Computed values

substitutional S on the Ni sublattice at the Σ7 (321)/[-111] STGB in CsCl-type NiAl, substituted for the most compressed Ni atom, one solute atom per 0.92 nm² of grain boundary / r2SCAN (remark: not checked against measurements; the solute relaxes over 1 Å off that site) / E_seg relative to a substitutional site in bulk NiAl (negative if bound) -1.27 eV